First-principles data

crystal & case & theory & remark & average distance from Ta to its bonded neighbors [Å] & shortest nearest-neighbour bond length at Ta sites [Å] & ECoN(Ta) & maximum Ta displacement from the ideal position [Å] & maximum O displacement from the ideal position [Å] \\
\hline
8-formula-unit SrTiO₃ perovskite supercell with 1 Na substituted for Sr and 1 Ta for Ti & one quasi-random cell, stress-free, space group Cm & r²SCAN+rVV10 & not checked against measurements & 1.970 & 1.935 & 6 & 0.05 & 0.31 \\